{"compound": "Y₂CrO₆", "space_group": "I4̄2m, #121", "method": "r2SCAN", "electron-polaron mass m_pol [m0]": 4.0}
{"compound": "NbPdAuZn", "space_group": "P4mm, #99", "system": "197Au nuclear gamma resonance (NGR) spectrum", "method": "r2SCAN", "quadrupole splitting ΔEQ of Au [mm/s]": -0.14, "Vzz at the Au nucleus [×10²¹ V/m²]": -1.34, "ηQ(Au)": 0.00}
{"compound": "Rb₂ScNpS₄", "space_group": "P2/m, #10", "method": "r²SCAN+rVV10", "formation energy per atom [eV atom⁻¹]": -1.95}
{"compound": "M-yttrium orthotantalate", "space_group": "C2/c, #15", "system": "W(Ta) center, Δμ at the growth limit of lowest defect ΔHf", "method": "r²SCAN with HSE06 band edges", "remark": "further charges may be stable", "formation energy (EF = Eg/2) [eV]": -0.72}
{"compound": "Ba₂DyNpO₆", "space_group": "C2/m, #12", "method": "r2SCAN", "remark": "4f levels left out", "formation energy E_f calculated with spin–orbit coupling (SOC) [eV atom⁻¹]": -3.487}
{"compound": "SrEuAu₂Sb₂", "space_group": "P3̄m1, #164", "method": "r²SCAN+rVV10", "Vzz at the Eu nucleus [×10²¹ V/m²]": 0.73}
{"compound": "Y2Cr2Ni15", "space_group": "R-3m", "method": "r2SCAN", "calculated band gap [eV]": 0.00}
{"compound": "P3̄m1 magnesium antimonide (0001) on a Fd3̄m silicon(111) substrate", "method": "r²SCAN+rVV10 with HSE06 band edges", "remark": "this method missed its lab check", "conduction band offset Ec(Mg₃Sb₂) − Ec(Si) [eV]": -0.16}